DFT results

According to LAK ΔSCF on r2SCAN geometries, an O atom (neighbours Ga at 1.84 Å (which has 4 O), Zn at 2.02 Å (4 O), In at 2.03 Å (4 O); 3.01 Å from the defect) at an O vacancy (charge 0; the missing O was bonded to 1 In and 2 Zn; nearest metals Zn at 1.7 Å, Zn at 1.7 Å, In at 2.5 Å, Ga at 3.6 Å and Zn at 3.6 Å) in InGaZnO4 quenched into the amorphous state at 270 K ps⁻¹ (remark: not checked against measurements; a learned potential made the glass) has a core-level O 1s binding-energy shift (relative to its element's mean in the defect-free film) of 0.12 eV.